First-principles data

At the r2SCAN+rVV10 level, a C atom (bonded to 3 H and N; 1.5 Å above the adsorbate-free surface's top heavy atom) of intact adsorbed Sn(NMe2)4 on Ru(0001), with a quarter layer of O in hcp hollows (2×2) (coverage 0.99 per nm²) (remark: at best metastable, as a reacted form is lower; a bond of the surface opens) shows a length of the shortest carbon–hydrogen bond of 1.09 Å, a longest C–H bond length of 1.11 Å and a bond length d(C-N) of 1.46 Å.
According to r2SCAN+rVV10, a C atom (in C2H5Al; bonded to 3 H and Al) of the adsorbed product of the step O-AlMe2* + H → O-AlMe(CH2)* + H2 (earlier: AlMe3 monomer binds at O-H and loses Me as CH4) on (101) surface of α-cristobalite SiO₂ with a single-silanol density of 4.9 nm⁻² (coverage 0.61 per nm²) (remark: the product may have lower forms) has a length of the shortest carbon–hydrogen bond of 1.09 Å, a longest C–H bond length of 1.10 Å, a bond length d(C-Al) of 1.96 Å and a z coordinate relative to the highest non-hydrogen atom of the slab without adsorbate of 1.9 Å.
According to r2SCAN+rVV10, a C atom (in C4H10Ga; bonded to 2 H, C and Ga, and to Al of the surface) of reacted GaEt3 (split into C4H10Ga (on Al and O) and C2H5 (on Al)) on pristine (0001) facet of α-phase Al₂O₃ (coverage 0.73 per nm²) (remark: other products may be lower) has a length of the shortest carbon–hydrogen bond of 1.09 Å, a longest C–H bond length of 1.12 Å, a C–C bond length of 1.54 Å, a bond length d(C-Ga) of 2.29 Å, a C–Al(surf) bond length of 2.08 Å and a z coordinate relative to the highest non-hydrogen atom of the slab without adsorbate of 2.4 Å.
At the r2SCAN+rVV10 level, a C atom (bonded to 3 H and C; one of 3 alike) of intact adsorbed AlEt3 on clean (110) surface of molybdenum (coverage 0.89 per nm²) (remark: at best metastable, as a reacted form is lower) shows a length of the shortest carbon–hydrogen bond of 1.09 Å, a longest C–H bond length of 1.10 Å, a C–C bond length of 1.53 Å and a z coordinate relative to the highest non-hydrogen atom of the slab without adsorbate of 3.4 Å.